DFT results

Task: estimate the DFT-r2SCAN result for Li3CoPt4 (I4/mmm).
Answer: largest atom-resolved magnetic moment 2.23 μB, magnetic polarization J 0.00 T, abs((N_↑ − N_↓)/(N_↑ + N_↓)) at EF 0.00 % and E(lowest non-FM order) − E(FM) -51 meV per magnetic atom

Task: estimate the r2SCAN+rVV10 result for NbBi₂Sb (P4/nmm) (remark: the magnetic order is undecided).
Answer: largest atom-resolved magnetic moment 0.29 μB, magnetic polarization J 0.04 T, abs((N_↑ − N_↓)/(N_↑ + N_↓)) at EF 14 % and E(lowest non-FM order) − E(FM) 0.0 meV per magnetic atom